Computed values

According to SevenNet-l3i5 (machine-learned potential), neutral Nb_Te in Nb2Te (space group No. 129) (24-atom supercell, Te-rich conditions) (remark: doubtful: it includes the strain energy of another functional's geometry) has an E_form of 2.79 eV.
According to r²SCAN, the (11-20) face of LiSn3BiTe5 (space group No. 160) (thickness t = 8.8 Å) has an electron affinity of 3.89 eV.
At the HSE06 level, a neutral Ag vacancy in Mo7Ag (space group P4/mmm) (32-atom cell, Mo-rich) (remark: doubtful: it includes the strain energy of another functional's geometry) shows an E_form of 4.14 eV.
According to HSE12, zinc telluride (space group No. 21) has a median optical excitation energy of 4.569 eV.